| Compound | Space group | System | Functional | Calculated energy gap [eV] |
|---|---|---|---|---|
| Ba3In2O5Se | #123 | - | hybrid DFT (HSE06) | 1.6 |
| Y3Pd2Mg | #123 | - | HISS | 0.0 |
| VW3O8 | #71 | -1.2% uniaxial strain along [001] | DFT (r2SCAN) | 0.0 |
| Sn5Ge4Si3 | #156 | - | DFT-PBEsol | 0.0 |
| Cu2HgSiSe4 | I-42m | - | DFT (LDA) | 0.0 |
| BeHg4Te5 | I-4 | +0.8% biaxial strain in the (001) plane | DFT-PBEsol | 0.0 |
| C2H6Cl2SO | #4 | at 6 GPa | rVV10 | 2.3 |
| Ca3In2O6 | #139 | at 3 GPa | RS-DDH | 3.2 |